Simulation summary

DyGaSn (space group No. 63) by r2SCAN → mean atomic volume 24 A^3/atom
MgSnAsP (space group I212121) by DD-r²SCANH with spin-orbit coupling → DD-r²SCANH Eg(min. direct) − Eg(fundamental) 0.00 eV
CsTlSn2S3 (space group C2), (20-1) surface by r²SCAN+rVV10 → surface energy 0.3 J/m2
Ag2CdSnTe4 (space group No. 82), temperature: 600, bands: hse06, carriers: electrons, doping: 19 by strained cells' levels (r²SCAN, without spin-orbit coupling) → electron deformation potential 4.5 eV
Mg4CuAg3Sb4 (space group No. 9) by r2SCAN → E_f -0.3 eV per atom
ordered Mg0.5Zn0.5O (space group No. 129) by ensemble Monte Carlo (on r²SCAN's valleys corrected by HSE06) → electron v_avg from x = 0 to 50 nm under an applied field of 300 kV/cm 1.76 10⁷ cm/s, v_drift (electrons, F = 300 kV/cm) 1.81 10⁷ cm/s
Mg2Hg2Te3I2 (space group No. 115) by r²SCAN+rVV10 → bulk elastic modulus 22 GPa
CuNiVO4 (space group Cmcm), double counting: following, bands: r2scan, kelvin: 600, wavelength: 633 by r²SCAN+DMFT at 600 K with no U on the anions, paramagnetic, at long wavelengths → static electronic refractive index (DFT+DMFT) 2.44
ordered Mg0.625Zn0.375Se2 (space group No. 148) by HSE06 → theoretical smallest direct gap 2.48 eV
Mg3B3C3Bi (space group No. 146) by r2SCAN → mean atomic volume 14 A^3/atom
RhSiSe (space group No. 61) by DD-r²SCANH with spin-orbit coupling → DD-r²SCANH Eg(min. direct) − Eg(fundamental) 0.06 eV
Sc5Si6 (space group No. 65) by phonons alone in r²SCAN, at 300 K → electron λ_mfp (300 K, r2SCAN, any SOC correction applied) 8.7 nm, intrinsic (phonon-limited) resistivity ρ at 300 K 25.07 μΩ-cm